Computed values

InTi₂N (space group P6₃/mmc), (101̄0) face / r²SCAN / surface energy γ 1.49 J/m2
Rh₄Mg₄ScLu (space group Amm2), (131) face / r²SCAN / surface energy γ 1.33 J/m2
SnPbK₂Cl₆ (space group P2₁/c), (111) face / r2SCAN+rVV10 / surface energy γ 0.25 J/m2
Hf₉N₈Te₈ (space group R3̄m), (101̄1) face / r²SCAN (remark: perhaps lowered by a distortion) / surface energy γ 0.63 J/m2
RhLi₄H₅ (space group I4/m), (001) face / r²SCAN / surface energy γ 0.52 J/m2
Heusler Ru2TaGa (space group Fm-3m), (100) surface / r2SCAN+rVV10 / surface energy γ 3.51 J/m2
Hf₄AsN₄Te (space group P2/c), (100) face / r²SCAN / surface energy γ 0.72 J/m2
SnTe₃ (space group P4/mmm), (114) face / r2SCAN+rVV10 / surface energy γ 0.29 J/m2
Lu₁₀Li₁₀O₁₉ (space group P2₁/m), (100) face / r²SCAN / surface energy γ 1.34 J/m2
Sc4Hf3ZrFe16 (space group Cmm2), (131) surface / r²SCAN / surface energy γ 2.41 J/m2
Ga₂Mo₂TaB₄ (space group Immm), (010) face / r²SCAN / surface energy γ 1.38 J/m2
Be₄CuIr₃ (space group Im3̄m), (110) face / r²SCAN / surface energy γ 2.50 J/m2
BiPt₄Pd₄ (space group I4/mmm), (411) face / r²SCAN / surface energy γ 1.45 J/m2
YbCN₂ (space group R3̄m), (022̄1) face / r²SCAN / surface energy γ 0.87 J/m2
C₂O₇S (space group P2₁), (011) face / r2SCAN+rVV10 / surface energy γ 0.15 J/m2
tritin tetroxide (space group P2₁/c), (211) face / r²SCAN / surface energy γ 0.61 J/m2
Ni2AlSi (space group P4/mmm), (111) surface, no spin / r²SCAN / surface energy γ 1.62 J/m2
ordered Na₁.₅Li₀.₅WMo₂Se₄ (space group P1̄), (001) face / r²SCAN / surface energy γ 0.44 J/m2
Pb2GaTaO6 (space group R3), (2-1-13) surface / r²SCAN / surface energy γ 0.96 J/m2
Os₃Nd₂CaSi₉ (space group I4mm), (101) face / r²SCAN / surface energy γ 1.43 J/m2
CuPtCa₂As₂ (space group P6̄m2), (101̄2) face / r²SCAN / surface energy γ 0.87 J/m2
CaSrOBrCl (space group C2/m), (103) face / r²SCAN / surface energy γ 0.42 J/m2
Bi₆Na₅Te₁₂ (space group P2/m), (207) face / r2SCAN+rVV10 (remark: may be polar) / surface energy γ 0.34 J/m2
HgCa₃Ba₈Se₄O₂₄ (space group Pm3̄m), (100) face / r²SCAN / surface energy γ 0.89 J/m2
Mo2C (space group Pnnm), (100) surface / r²SCAN / surface energy γ 3.10 J/m2
NiFe₃ (space group Cmmm), (110) face / r²SCAN / surface energy γ 2.54 J/m2
LiLaPd6B (space group P4/nmm), (001) surface / r²SCAN / surface energy γ 1.47 J/m2
LiBi3O8 (space group Cmmm), (130) surface / r2SCAN+rVV10 / surface energy γ 0.98 J/m2
Ta₁₅PdAg₁₆O₄₇F (space group P1), (010) face / r²SCAN / surface energy γ 1.10 J/m2
AlPd₇ (space group Fm3̄m), (331) face / r²SCAN / surface energy γ 1.71 J/m2
AuCs₂ (space group P6₃/mmc), (112̄2) face / r2SCAN+rVV10 (remark: perhaps lowered by a distortion) / surface energy γ 0.04 J/m2
Rh₃Ca₄H₁₂ (space group Im3̄m), (100) face / r²SCAN / surface energy γ 1.12 J/m2